DFT results

[r2SCAN meta-GGA] Gd2MgSeS3 (space group R-3m): energy of formation = -2.08 eV/atom